Calculated properties

- SiO₂(101) (α-cristobalite, 4.9 single Si-OH/nm²), ordered monolayer of the aminosilane C15H35NSi (O-H* + R-SiMe2(NMe2) → O-SiMe2R* + HNMe2, R = undecyl), 2-molecule cell, 2.45 molecules/nm²: rev-vdW-DF2 (remark: this kind of calculation missed its lab check) coating thickness t (highest atom of the surface before coating to highest atom of the monolayer, H ignored) 8.9 Å
- adsorbate-free Au(111) surface, ordered monolayer of the thiol C18H38S (R-SH → RS* + ½ H2, R = octadecyl), 1-molecule cell, 4.58 molecules/nm²: rev-vdW-DF2 (remark: this kind of calculation missed its lab check; without the metal adatoms that real thiolates bind; without the herringbone reconstruction) coating thickness t (highest atom of the surface before coating to highest atom of the monolayer, H ignored) 20.5 Å
- adsorbate-free Mo(110) surface, ordered monolayer of the carboxylic acid C13H10O2 (R-COOH → RCOO* + ½ H2, R = biphenyl-4-yl), 2-molecule cell, 4.09 molecules/nm²: rev-vdW-DF2 (remark: this kind of calculation missed its lab check; a carboxylate has bent over, and binds through its carbon too) coating thickness t (highest atom of the surface before coating to highest atom of the monolayer, H ignored) 9.4 Å
- bare α-Al2O3(0001), ordered monolayer of the sulfonic acid C18H38O3S (R-SO3H → RSO3* + H*, R = octadecyl, H* on a surface anion), 2.56 molecules per nm², 1 per cell: rev-vdW-DF2 (remark: this kind of calculation missed its lab check) coating thickness t (highest atom of the surface before coating to highest atom of the monolayer, H ignored) 13.7 Å